DFT results

cubic ZnAuPdSc in #216, (110)-oriented surface, 9.0-Å-thick slab by HISS+SOC (remark: doubtful: the k-mesh, or the interpolation on it, may be too coarse) => DOS within ~0.2 eV of E_F 0.357 states/eV per atom
orthorhombic Al4AuPdY2 in #38, (010)-oriented surface, 6.5-Å-thick slab by SCAN+rVV10 => DOS within ~0.2 eV of E_F 0.655 states/eV per atom
orthorhombic gadolinium monosilicide (GdSi) in #62, (010)-oriented surface, 7.7-Å-thick slab by r2SCAN meta-GGA => DOS within ~0.2 eV of E_F 0.335 states/eV per atom, spin polarization around the Fermi energy 64.89 %, maximum local spin moment 7.323 μB
tetragonal Ti3Te2 in #139 by DFT-LDA => DOS within ~0.2 eV of E_F 0.843 states/eV per atom
tetragonal Cu2Hf in #139, (110)-oriented surface, 9.2-Å-thick slab by GGA-PBEsol => DOS within ~0.2 eV of E_F 0.462 states/eV per atom
vanadium (V), thin (0001)-oriented layer, ~11 Å thick, outermost V replaced by Mn by BEEF-vdW => DOS within ~0.2 eV of E_F 1.391 states/eV per atom
IrSc2Mg, thin (110)-oriented layer, ≈9-Å-thick layer with the outermost Ir substituted by Rh, indices in the ordered crystal's lattice basis by HSE06 hybrid DFT => DOS within ~0.2 eV of E_F 0.711 states/eV per atom
hexagonal Pd2Ca6Ge in #189, (10-10)-oriented surface, 20.1-Å-thick slab by HSE06 hybrid DFT => DOS within ~0.2 eV of E_F 0.562 states/eV per atom
rhombohedral CuAg3 in #166, (11-20)-oriented surface, 5.6-Å-thick slab by GGA-PBEsol => DOS within ~0.2 eV of E_F 0.360 states/eV per atom
ZnMo2, thin (10-10)-oriented layer, ~12 Å slab cut parallel to the {211} planes of the cubic parent structure by WC => DOS within ~0.2 eV of E_F 0.755 states/eV per atom
Y2IrNi in P21/m, (100) surface, 15.6 Å film by HSE06 hybrid DFT => DOS within ~0.2 eV of E_F 0.431 states/eV per atom
RhPt2Pd8 in C2/m, (001) surface, 5.9 Å film by HSE06 hybrid DFT => DOS within ~0.2 eV of E_F 1.023 states/eV per atom
monoclinic Zn6Cu2Mn in #12, (010)-oriented surface, 5.7-Å-thick slab by r2SCAN meta-GGA (remark: not the ground state) => DOS within ~0.2 eV of E_F 0.393 states/eV per atom, spin polarization around the Fermi energy -17.91 %, maximum local spin moment 4.165 μB
Ga2CuTe4, thin (101)-oriented layer, ≈10-Å-thick layer with the outermost Te substituted by S, indices in the ordered crystal's lattice basis by HSE06 hybrid DFT => DOS within ~0.2 eV of E_F 0.420 states/eV per atom
hexagonal Al2Zr6P in #189, (10-10)-oriented surface, 19.5-Å-thick slab by DFT-LDA => DOS within ~0.2 eV of E_F 0.993 states/eV per atom
Cu3Ag2, thin (101)-oriented layer, ~8 Å thick, outermost Ag replaced by In by vdW-DF-cx (remark: doubtful) => DOS within ~0.2 eV of E_F 0.292 states/eV per atom